Simulation summary

Compound & Case & Theory & Remark & log10 of the reaction probability at 400 °C \\
\hline
clean TiN(100) & reaction MoO2Cl2 → MoO2Cl* + Cl* at a full inhibitor layer of butanoic acid (bound by nPrCOOH → C4H7O2* + ½ H2; 5.6 per nm²), lateral cell area 1.78 nm², under 10 Pa of gas & transition-state theory on optB88-vdW//r2SCAN+rVV10 & not checked against measurements; from a constrained structure, not a true saddle; its electronic state is in doubt; with estimated vibrations & -24.8 \\